First-principles data

1. t-ZrO2 (101) slab in vacuum (P42/nmc, 6 cation layers), indexed on a 3.6 × 3.6 × 5.2 Å cell, bare, doped with 1 Hf for Zr per 45 Å² cell, dopants in the outermost cation layer: r2SCAN on r2SCAN+rVV10 geometries (remark: not checked against measurements) solution energy (taking up monoclinic HfO2 and giving off monoclinic ZrO2) 0.173 eV per Hf, vacuum-level step change ΔΔE_vac (doped minus undoped, dopant side minus opposite side) 0.04 eV